Simulation summary

HSE06 on r2SCAN geometries run on amorphous In-Ga-Zn-O (In:Ga:Zn = 5:1:3), O atom (bonded to 1 In and 3 Zn; 2.54 Å from the defect) at interstitial H (charge -1; as H on metal; nearest metals Zn at 1.7 Å, In at 1.7 Å, Zn at 2.5 Å, In at 3.1 Å and In at 3.3 Å) (remark: such values missed their lab check; a learned potential made the glass; usually not the lowest form at this charge) finished: ¹⁷O C_Q = 2.78 MHz
r2SCAN+rVV10 with PBEsol's Born charges and ε∞ run on rock-salt MgO with 4 Be for Mg in 16 formula units, one quasi-random cell, (111) film at +2% biaxial strain, space group P1, pseudocubic axes a ≤ b ≤ c, single domain at 0 K and fixed strain (remark: not checked against measurements; for one orientation of the dopants; r2SCAN+rVV10 misses the rise in permittivity seen in real (Be,Mg)O films) finished: large-signal out-of-plane permittivity over ±1 MV/cm = 9.63, induced out-of-plane polarisation at a field of 1 MV/cm = 0.76 μC/cm², dielectric energy storage density under a field of 1 MV/cm perpendicular to the film = 0.38 J/cm³
B2GP-PLYP-D3(BJ)//ωB97X-D3(BJ) run on gas-phase dissociation Ir(C5Me5)(CO) → Ir(CO) + C5Me5 (remark: not checked against measurements; a ground state's spin is unsure) finished: bond dissociation energy (BDE) at 0 K = 3.52 eV
DD-RSH-CAM run on c-boron nitride, point defect Sb_{B} finished: (+/2+) level relative to the valence band maximum = 4.45 eV, (+/2+) level's depth below the conduction band minimum = 2.09 eV, (0/+) level relative to the valence band maximum = 5.19 eV, (0/+) level's depth below the conduction band minimum = 1.35 eV
r2SCAN+rVV10 run on isolated slab with 7 metal-atom layers built from bulk Fm-3m ZrO2 in the (110) orientation, symmetry-restricted, without adsorbates (remark: not checked against measurements; keeps its phase only while its symmetry is held) finished: surface energy (mean of both faces) = 1.78 J/m2, energy difference E − Em (m: bulk monoclinic P21/c phase) = 718.9 meV per cation, relative energy (vs. this slab's lowest-energy structure found) = 61 meV per cation, absolute vacuum-level difference between the two surfaces = 0.00 eV
rev-vdW-DF2 run on one phosphorus atom incorporated in gamma-phase TiAl at the aluminum lattice site 2.7 Å below the (110) surface terminated by aluminum, indexed on the four-atom unit cell (remark: this method missed its lab check on pure metals) finished: substitutional incorporation energy (P source: gaseous PH3 minus 3/2 H2, Al sink: crystalline Al) = -0.73 eV, energy of segregation from the corresponding site 5.5 Å deep to this site (negative if favorable) = 0.10 eV
ωB97M-V//ωB97X-D3(BJ) run on the gas-phase dissociative ionization e⁻ + SiH(NiPr2) → Si(NiPr2) + H⁺ + 2 e⁻ (remark: not checked against measurements) finished: thermochemical threshold at 0 K = 16.72 eV
DD-r2SCAN + one-dimensional multiphonon theory with HSE06 coupling run on 4H-carborundum, point defect W_{i}, M_tot = 0 μ_B at q = +2, M_tot = 1 μ_B at q = +1 (remark: depends on where the coupling is taken; such values missed their lab check badly, and real capture can be far faster) finished: direct nonradiative multiphonon hole capture cross section at T = 300 K, initial charge state +1 = 3.6e-22 cm²
rev-vdW-DF2//r2SCAN+rVV10 run on a-Si3N4 with 4.3 NH2/nm² and 4.3 NH/nm², reaction [C5H9O2]* + MoO2Cl2 → Cl* + [C5H9O2]MoO2Cl at a full inhibitor layer of pivalic acid (bound by tBuCOOH + NH2* → C5H9O2* + NH3; 3.4 per nm²), A = 1.16 nm² per cell (remark: not checked against measurements; its edge-sharing tetrahedra may be unusually reactive; one patch of a glass that a learned potential made; the by-product is still bonded; the slab has a lower form) finished: reaction energy ΔEr from isolated reactants to the intermediate before by-product release = 1.17 eV
r2SCAN+rVV10//rev-vdW-DF2 run on reaction SiClOC(CH3)(CHC(CH3)(O))* → SiOC(CH3)(CHC(CH3)(O))* + Cl* on Ni/Si-terminated NiSi(010) (axes b < a < c) (remark: the same calculation in rev-vdW-DF2 missed its lab check) finished: reaction barrier measured from the adsorbed reactant = 0.75 eV
r2SCAN+rVV10//rev-vdW-DF2 run on reaction Ti(N(CH3)2)2(NH2)Cl2* → Ti(N(CH3)2)2(HCl)(NH)Cl* on N/Ti-terminated TiN(100) (remark: this method puts whole depositions too far uphill) finished: ΔrE for separately adsorbed species = 1.54 eV
HSE06 on r2SCAN geometries run on am-In2O3, In atom (neighbours O at 2.10, 2.15, 2.20, 2.21, 2.22 and 2.23 Å; nearest metal In at 3.20 Å; 2.76 Å from the defect) at interstitial H (charge +1; as a hydroxyl; nearest metals In at 2.5 Å, In at 2.5 Å, In at 2.6 Å, In at 2.7 Å and In at 2.8 Å) (remark: such values missed their lab check, which had only other elements; a learned potential made the glass) finished: indium-115 quadrupolar coupling C_Q = -131 MHz, EFG tensor asymmetry = 0.44
r2SCAN-D4//PBE0-D3(BJ) run on gas-phase reaction CoCp(CO)(OH2) → CoCp(OH2) + CO (remark: this method missed its lab check; a ground state's spin is unsure) finished: BDE_298 = 188.7 kJ mol⁻¹
HSE06 run on Zr5ZnSn3 [P63/mcm, hexagonal], relaxed using the r2SCAN functional finished: Sharvin conductance per unit area through the (0001) plane = 0.499 ×10¹⁵ S/m², Sharvin conductance per unit area through the (10-10) plane = 0.213 ×10¹⁵ S/m², Sharvin conductance per unit area through the (11-20) plane = 0.216 ×10¹⁵ S/m², Sharvin conductance per unit area through the (10-11) plane = 0.428 ×10¹⁵ S/m²
ωB97X-D3(BJ) run on gaseous WCpH2⁺, triplet, cation of: (cyclopentadienyl)dihydridotungsten finished: W Hirshfeld charge = 0.65 e, Hirshfeld (stockholder) charge of coordinated cyclopentadienyl = 0.48 e, Hirshfeld charge of the least positive terminal H on the central W = -0.10 e, highest Hirshfeld charge on a terminal H atom bonded to the central W = -0.04 e, integrated spin density on the W atom (Hirshfeld partitioning) = 1.82, Hirshfeld ρ_spin(Cp) = 0.16
r2SCAN+rVV10 run on a-Al2O3 surface at a coverage of 7.2 F nm⁻², etch step *AlF2 + *O + HF(g) + H2O(g) → *AlF2-F + *O-H + H2O(g) (HF splitting its H-F bond over AlF2 and O, with H2O as the proton's relay), Al site with initial bonds d(Al–F) = 1.65 and 1.72 Å, d(Al–O) = 1.79 and 1.82 Å, A_cell = 1.11 nm² (remark: one patch of a glass that a learned potential made; one site of one small amorphous model; the surface is metastable, as it has a lower form) finished: highest occupied orbital energy of the initial slab on the absolute vacuum scale = -8.38 eV, vacuum-referenced lowest unoccupied eigenvalue of the slab prior to the step = -3.91 eV